Calculated properties

HSE06 predicts that a Hf atom (bonded to 5 O at 1.99 to 2.46 Å and 2 F at 2.16 to 2.26 Å; bonded to the added F; 0.7 Å into the orthorhombic Hf0.5Zr0.5O2 from the interface) at an O vacancy with added 2 F (charge 0; 0.7 Å into the orthorhombic Hf0.5Zr0.5O2 from the interface) in a stack of layer of (100)-oriented o-Hf<sub>0.5</sub>Zr<sub>0.5</sub>O<sub>2</sub> with an amorphous SiO<sub>2</sub> underlayer (remark: one small model of the interface; the alloy is an ordered stand-in) has a ground-state intrinsic atomic orbital (IAO) charge on the hafnium atom of 1.70 e.